Calculated properties

crystal, symmetry, theory, remark, result
Ti3MoSi2, P4/mmm, GGA-PBEsol, -, formation enthalpy -0.51 eV atom⁻¹
Cu3AuF8, C2/m, r2SCAN+D3(BJ), not the ground state, average distance from Au to its 4 nearest neighbors 2.088 Å; average distance from Cu to its 4 nearest neighbors 1.897 Å